DFT results

InBNP [#160] was studied in PET-OMAD-S (machine-learned potential), where its shear modulus (Hill average) equals 64.51 GPa, its Young's modulus (Hill average) equals 166.2 GPa, its elastic constant C11 equals 231.8 GPa, its elastic constant C12 equals 71.59 GPa, its elastic constant C13 equals 69.52 GPa and its elastic constant C33 equals 298.9 GPa. Within PET-OMat-S+D3(BJ) (machine-learned potential), LuSi₂NbO₈ [#82] is found to have a shear modulus (Hill average) of 103.5 GPa, a Young's modulus (Hill average) of 269.1 GPa, an elastic constant C11 of 416.5 GPa, an elastic constant C12 of 183.7 GPa, an elastic constant C13 of 139.3 GPa and an elastic constant C33 of 302.6 GPa. Within GFN1-xTB (tight binding), Ag2TeI4 [I4/m] is found to have a shear modulus (Hill average) of 6.44 GPa, a Young's modulus (Hill average) of 15.99 GPa, an elastic constant C11 of 19.16 GPa, an elastic constant C12 of 0.00 GPa and an elastic constant C13 of 8.08 GPa. HfTeH2 [R3m] was studied in vdW-DF-cx, where its shear modulus (Hill average) equals 61.23 GPa, its Young's modulus (Hill average) equals 152.0 GPa, its elastic constant C11 equals 210.8 GPa, its elastic constant C12 equals 54.81 GPa and its elastic constant C13 equals 33.93 GPa.